compound, space group, system, theory, volume [Å³/atom]
CrB-type GeY, -, -, PET-OMAD-S (machine-learned potential), 22.0
SrNiRuSiGe, P-4m2, 2 + 2 superlattice, DFT-r2SCAN, 18.0
Hf₄RuW, "P4/mmm, No. 123", -, DFT-PBEsol, 18.5
CoNiSi₃V, "R3m, No. 160", -, SevenNet-l3i5 (machine-learned potential), 13.4
MgCdSe2, C2/m, -, DFT-r2SCAN, 21.8
Nb₂Pt₃Ru, "R-3m, No. 166", -, DFT-PBEsol, 16.0
Al₂S₂Te, "I4₁md, No. 109", -, PET-OMat-S (machine-learned potential), 26.3
Al₃Co₂Pt, "P4/mmm, No. 123", -, DFT-r2SCAN, 12.3